HSE12s gives the (10-10) surface of Y3PtPd2In3 in P-62m (19.7 Å film) (remark: doubtful: it includes the strain energy of another functional's geometry) a surface energy of 1.32 J/m². PET-OMat-S (machine-learned potential) gives a Nb atom occupying a Hf lattice site (NbHf) in Sc5HfCu4 in P4/mmm (sublattice concentration 1/4) a substitution energy of 0.26 eV.